Calculated properties

formula & space group & system & functional & lattice parameter along the a axis [angstrom] & unit-cell parameter c [angstrom] & average distance from the dopant site to its nearest neighbor [angstrom] & change in cell volume per atom [%] \\
\hline
B6C & R-3m & Zn substituting for B (next to 1 C), 1 in 48 & DFT-r2SCAN & 5.565 & 12.31 & 1.877 & 1.291 \\